Computed values

| Compound | System | Functional | Remark | Result |
|---|---|---|---|---|
| a-GaZnO (Ga:Zn = 1:2) | Zn atom (bonded to 4 O; 2.96 Å from the defect) at an O vacancy holding one H (charge -1; as H on metal; the missing O was bonded to 1 Ga and 3 Zn; nearest metals Zn at 1.3 Å, Ga at 1.7 Å, Zn at 2.0 Å, Zn at 2.1 Å and Zn at 3.2 Å) | HSE06 on r²SCAN geometries | such values missed their lab check; a learned potential made the glass; it may ionize in a larger cell; metals trap two of the electrons, and in HSE06 such forms are almost never as stable as charge +1 | C_Q (e²qQ/h) of ⁶⁷Zn -27.0 MHz |
| amorphous InGaZnO4 with a low mass density of 5.24 g cm⁻³ | Zn atom (neighbours O at 1.84, 1.90, 2.04 and 2.16 Å; nearest metal In at 3.00 Å; 3.02 Å from the defect) at interstitial H (charge +1; as a hydroxyl; nearest metals Zn at 2.5 Å, In at 2.7 Å, Zn at 3.0 Å, Zn at 3.1 Å and Ga at 3.4 Å) | LAK on r²SCAN geometries | such values missed their lab check; a learned potential made the glass; includes a lasting rearrangement of the glass | C_Q (e²qQ/h) of ⁶⁷Zn 35.2 MHz; EFG asymmetry parameter η 0.58 |
| amorphous In-Zn oxide (In:Zn = 1:2) | Zn atom (bonded to 4 O at 1.91 to 2.01 Å), defect-free, quenched sample 5 | LAK on r²SCAN geometries | such values missed their lab check; a learned potential made the glass | C_Q (e²qQ/h) of ⁶⁷Zn -18.9 MHz |
| In-Ga-Zn oxide (amorphous, 1:3:6 metal atomic ratio) | Zn atom (bonded to 4 O; 2.28 Å from the defect) at interstitial H (charge +1; as a hydroxyl; nearest metals Zn at 2.3 Å, Zn at 2.4 Å, Zn at 2.5 Å, Ga at 2.8 Å and Zn at 2.8 Å) | HSE06 on r²SCAN geometries | such values missed their lab check; a learned potential made the glass | C_Q (e²qQ/h) of ⁶⁷Zn 37.4 MHz |
| a-InZnO (In:Zn = 1:5) | Zn atom (bonded to 4 O at 1.93 to 2.01 Å), defect-free, quenched sample 5 | LAK on r²SCAN geometries | such values missed their lab check; a learned potential made the glass | C_Q (e²qQ/h) of ⁶⁷Zn -14.5 MHz |
| a-GaZnO (Ga:Zn = 2:1) | Zn atom (bonded to 4 O; 3.33 Å from the defect) at an O vacancy holding one H (charge -1; as H on metal; the missing O was bonded to 3 Ga; nearest metals Ga at 1.5 Å, Ga at 2.0 Å, Zn at 2.7 Å, Ga at 2.8 Å and Zn at 3.4 Å) | HSE06 on r²SCAN geometries | such values missed their lab check; a learned potential made the glass; metals trap two of the electrons | C_Q (e²qQ/h) of ⁶⁷Zn 16.6 MHz |
| In-Ga-Zn oxide (amorphous, 1:3:2 metal atomic ratio) | Zn atom (bonded to 3 O and 1 H; to 4 O without the defect; 1.75 Å from the defect) at an O vacancy holding two H (charge 0; as two H on metals; the missing O was bonded to 1 Ga and 3 Zn; nearest metals Zn at 1.7 Å, Zn at 2.0 Å, Ga at 2.3 Å, Zn at 2.9 Å and Ga at 3.2 Å) | r2SCAN meta-GGA | such values missed their lab check; a learned potential made the glass | C_Q (e²qQ/h) of ⁶⁷Zn -13.9 MHz; EFG asymmetry parameter η 0.72 |
| a-InZnO (In:Zn = 1:1) | Zn atom (bonded to 4 O; 2.39 Å from the defect) at interstitial H (charge -1; as H on metal; nearest metals Zn at 1.6 Å, In at 2.0 Å, Zn at 2.4 Å, Zn at 2.7 Å and Zn at 3.1 Å) | r2SCAN meta-GGA | such values missed their lab check; a learned potential made the glass; usually not the lowest form at this charge; includes a lasting rearrangement of the glass | C_Q (e²qQ/h) of ⁶⁷Zn -21.5 MHz; EFG asymmetry parameter η 0.86 |
| In-Ga-Zn oxide (amorphous, 1:2:1 metal atomic ratio) | Zn atom (bonded to 4 O; to 3 O without the defect; 3.47 Å from the defect) at an O vacancy holding one H (charge +1; as H on metal; the missing O was bonded to 2 Ga and 1 Zn; nearest metals Ga at 1.7 Å, Zn at 2.2 Å, Ga at 2.9 Å, Ga at 3.0 Å and Zn at 3.3 Å) | HSE06 on r²SCAN geometries | such values missed their lab check; a learned potential made the glass; includes a lasting rearrangement of the glass | C_Q (e²qQ/h) of ⁶⁷Zn 36.0 MHz |
| a-GaZnO (Ga:Zn = 1:5) | Zn atom (bonded to 4 O; to 5 O without the defect; 2.02 Å from the defect) at an O vacancy (charge +2; the missing O was bonded to 4 Zn; nearest metals Zn at 1.9 Å, Zn at 2.0 Å, Zn at 2.3 Å, Zn at 2.4 Å and Ga at 2.9 Å) | HSE06 on r²SCAN geometries | such values missed their lab check; a learned potential made the glass | C_Q (e²qQ/h) of ⁶⁷Zn -23.0 MHz |
| a-GaZnO (Ga:Zn = 1:1) | Zn atom (neighbours O at 1.96, 2.01, 2.02 and 2.03 Å; nearest metal Zn at 2.80 Å; 1.61 Å from the defect) at an O vacancy (charge +2; the missing O was bonded to 2 Ga and 1 Zn; nearest metals Zn at 1.6 Å, Ga at 2.2 Å, Ga at 2.6 Å, Zn at 3.2 Å and Ga at 3.3 Å) | HSE06 on r²SCAN geometries | such values missed their lab check; a learned potential made the glass; includes a lasting rearrangement of the glass | C_Q (e²qQ/h) of ⁶⁷Zn -17.0 MHz; EFG asymmetry parameter η 0.54 |
| In-Ga-Zn oxide (amorphous, 2:3:1 metal atomic ratio) | Zn atom (bonded to 4 O at 1.88 to 2.31 Å), defect-free, quenched sample 5 | LAK on r²SCAN geometries | such values missed their lab check; a learned potential made the glass | C_Q (e²qQ/h) of ⁶⁷Zn 38.0 MHz |
| In-Ga-Zn oxide (amorphous, 2:1:3 metal atomic ratio) | Zn atom (bonded to 5 O; 3.04 Å from the defect) at interstitial H (charge -1; as H on metal; nearest metals Zn at 1.7 Å, Zn at 1.7 Å, Zn at 2.6 Å, Zn at 2.7 Å and Zn at 3.0 Å) | r2SCAN meta-GGA | such values missed their lab check; a learned potential made the glass; usually not the lowest form at this charge; includes a lasting rearrangement of the glass | C_Q (e²qQ/h) of ⁶⁷Zn -10.5 MHz; EFG asymmetry parameter η 0.48 |
| a-InZnO (In:Zn = 1:3) | Zn atom (bonded to 4 O at 1.94 to 2.02 Å), defect-free, quenched sample 5 | LAK on r²SCAN geometries | such values missed their lab check; a learned potential made the glass | C_Q (e²qQ/h) of ⁶⁷Zn 14.5 MHz |
| In-Ga-Zn oxide (amorphous, 1:4:1 metal atomic ratio) | Zn atom (neighbours O at 1.88, 1.89, 2.06 and 2.49 Å; nearest metal Ga at 2.92 Å; 2.95 Å from the defect) at interstitial H (charge +1; as a hydroxyl; nearest metals Ga at 2.3 Å, Ga at 2.6 Å, In at 2.7 Å, Zn at 3.0 Å and Ga at 3.2 Å) | LAK on r²SCAN geometries | such values missed their lab check; a learned potential made the glass; the sign means little, as η is near 1 | C_Q (e²qQ/h) of ⁶⁷Zn 44.4 MHz; EFG asymmetry parameter η 0.92 |
| a-InZnO (In:Zn = 2:1) | Zn atom (bonded to 5 O at 1.90 to 2.21 Å), defect-free, quenched sample 6 | r²SCAN with semicore states | such values missed their lab check; a learned potential made the glass | C_Q (e²qQ/h) of ⁶⁷Zn 12.9 MHz |